Computed values

We ran r2SCAN with HSE06 band edges on NbIr/SiGe(110) (remark: this method failed its lab check) and found that its electron barrier is 0.71 eV and its hole barrier is 0.33 eV.

When Pnnm RuAs2(001) on P6322 SrTa4O11(10-12) is calculated with r2SCAN+rVV10 with HSE06 band edges, the valence offset (film less substrate) is 2.83 eV and the conduction offset (film less substrate) is -1.09 eV.